According to optB88-vdW, Al6P2AsSb3 [P3m1, #156] (under biaxial strain of +1.5% in the (11-20) plane) has a strain energy of 4.507 meV/atom and a mean in-plane normal stress in the tension-positive convention of 1.886 GPa.
According to rev-vdW-DF2, ZrSe2 [R-3m] (-0.75% biaxial strain in the (0001) plane) has a strain energy of 1.243 meV/atom and a mean in-plane normal stress in the tension-positive convention of -0.966 GPa.
According to PET-OMAD-S (machine-learned potential), MgTl2SiSe4 [I-42m, #121] (under biaxial strain of -1% in the (001) plane) has a strain energy of 0.839 meV/atom and a mean in-plane normal stress in the tension-positive convention of -0.538 GPa.
At the LDA level, GaAl3P2Sb2 [R3m] (+2.4% shear strain between [11-20] and [1-100]) shows a strain energy of 1.327 meV/atom and a τ of 0.811 GPa.
At the PBEsol level, TlSbF4 [C2, #5] (under biaxial strain of -2% in the (001) plane) (remark: doubtful: it relaxed to a cell whose proportions differ from the given one's by over 8%) shows a strain energy of 1.113 meV/atom and a mean in-plane normal stress in the tension-positive convention of -0.476 GPa.
At the SCAN+rVV10 level, AlB2N3 [Cm] (-2% uniaxial strain along [100]) shows a strain energy of 3.067 meV/atom and a uniaxial stress (tension positive) of -5.389 GPa.
According to BLYP, Rb2PdOSe [Imm2, #44] ([010]–[001] shear strain: +3.6%) has a strain energy of 0.376 meV/atom and a τ of 0.129 GPa.
At the PBEsol level, Ga4BAs5 [R3m] (+1% uniaxial strain along [11-20], other dimensions held) shows a strain energy of 0.835 meV/atom and a uniaxial stress (tension positive) of 1.293 GPa.
According to mBEEF, SnSi3 [Imm2, #44] (uniaxial [001] strain of +1.6%, laterally clamped) has a strain energy of 2.597 meV/atom and a uniaxial stress (tension positive) of 2.347 GPa.
At the Stillinger-Weber (force field) level, Zn6S5Te [Cm, #8] (uniaxially strained by +2% along [010]) shows a strain energy of 3.218 meV/atom and a uniaxial stress (tension positive) of 2.406 GPa.
According to PBEsol, 3C-SiC [F-43m, #216] ([110]–[001] shear strain: +2.25%) has a strain energy of 3.982 meV/atom and a τ of 5.484 GPa.
According to r2SCAN, CuPN2 [I-42d, #122] (uniaxial [001] strain of +2.4%, laterally clamped) has a strain energy of 5.640 meV/atom and a uniaxial stress (tension positive) of 8.431 GPa.
According to GFN1-xTB (tight binding), B4PAs2Sb [Pmm2] (-0.5% biaxial strain in the (100) plane) has a strain energy of 0.763 meV/atom and a mean in-plane normal stress in the tension-positive convention of -1.821 GPa.
At the r2SCAN level, Cd2Be2S3Se [R3m] (-1.5% uniaxial strain along [1-100], other dimensions held) shows a strain energy of 1.424 meV/atom and a uniaxial stress (tension positive) of -1.518 GPa.
At the r2SCAN level, chalcopyrite MgSiP2 (uniaxially strained by +1% along [100]) shows a strain energy of 0.525 meV/atom and a uniaxial stress (tension positive) of 0.821 GPa.
According to PBEsol, Sc3As2S [Immm] (-3% biaxial strain in the (100) plane) has a strain energy of 22.73 meV/atom and a mean in-plane normal stress in the tension-positive convention of -6.720 GPa.
At the r2SCAN level, LiAlI4 [I-4] (-1.5% biaxial strain in the (100) plane, other dimensions held) shows a strain energy of 1.075 meV/atom and a mean in-plane normal stress in the tension-positive convention of -0.294 GPa.
According to GFN1-xTB (tight binding), W3MoS2Se6 [P3m1, #156] (under biaxial strain of +0.75% in the (0001) plane) (remark: doubtful: it relaxed to a cell whose proportions differ from the given one's by over 8%) has a strain energy of 1.271 meV/atom and a mean in-plane normal stress in the tension-positive convention of 1.443 GPa.
According to SG4, Cs2Pb2I2Cl3Br [Amm2, #38] ([100]–[001] shear strain: +1.8%) has a strain energy of 0.160 meV/atom and a τ of 0.076 GPa.
According to PET-OMat-S (machine-learned potential), Ti2NbV2Fe [C2/m, #12] (-4.5% biaxial strain in (100), no Poisson relaxation) has a strain energy of 75.94 meV/atom and a mean in-plane normal stress in the tension-positive convention of -19.62 GPa.
At the PBEsol level, LaInTe2 [R3m, #160] (uniaxially strained by -1% along [11-20]) shows a strain energy of 0.313 meV/atom and a uniaxial stress (tension positive) of -0.283 GPa.
At the PBEsol level, IrPdO4 [Cmmm] (+2.25% biaxial strain in the (001) plane, other dimensions held) (remark: doubtful) shows a strain energy of 14.58 meV/atom and a mean in-plane normal stress in the tension-positive convention of 9.093 GPa.
At the PET-OMat-S (machine-learned potential) level, cristobalite-type AlPO4 [I-4, #82] (-3% biaxial strain in (001), no Poisson relaxation) shows a strain energy of 4.173 meV/atom and a mean in-plane normal stress in the tension-positive convention of -1.407 GPa.
According to PET-OMat-S+D3(BJ) (machine-learned potential), fluorite-type SrCl2 (under biaxial strain of +1.2% in the (111) plane) has a strain energy of 1.201 meV/atom and a mean in-plane normal stress in the tension-positive convention of 0.548 GPa.
According to MACE-MPA-0+D3(BJ) (machine-learned potential), CaBiAsO6 [P312, #149] (under biaxial strain of -1% in the (11-20) plane) has a strain energy of 1.420 meV/atom and a mean in-plane normal stress in the tension-positive convention of -1.744 GPa.
At the PBEsol level, YScAl2N4 [C2/m, #12] (under biaxial strain of +4.5% in the (001) plane) shows a strain energy of 38.25 meV/atom and a mean in-plane normal stress in the tension-positive convention of 11.91 GPa.
According to r2SCAN, MgHg3ZnTe5 [R3m] (+2.4% uniaxial strain along [11-20], other dimensions held) has a strain energy of 3.763 meV/atom and a uniaxial stress (tension positive) of 1.458 GPa.
According to PET-MAD-S 1.6 (machine-learned potential), BaSrScNbO6 [Cm, #8] (under biaxial strain of -0.5% in the (001) plane) has a strain energy of 0.632 meV/atom and a mean in-plane normal stress in the tension-positive convention of -1.477 GPa.
At the LDA level, Ga3AlN3As [P3m1, #156] ([1-100]–[11-20] shear strain: +3.6%) (remark: doubtful) shows a strain energy of 4.666 meV/atom.
According to SevenNet-l3i5+D3(BJ) (machine-learned potential), LaHfNbO6 [P-31c, #163] (under biaxial strain of -1% in the (0001) plane) has a strain energy of 2.412 meV/atom and a mean in-plane normal stress in the tension-positive convention of -2.699 GPa.
According to BEEF-vdW, AgHg2GaTe4 [I-42m, #121] (+2.4% biaxial strain in (001), no Poisson relaxation) has a strain energy of 8.003 meV/atom and a mean in-plane normal stress in the tension-positive convention of 1.464 GPa.
At the vdW-DF-cx level, SrZn2F6 [C2/m, #12] (under biaxial strain of -1.2% in the (001) plane) shows a strain energy of 1.182 meV/atom and a mean in-plane normal stress in the tension-positive convention of -1.104 GPa.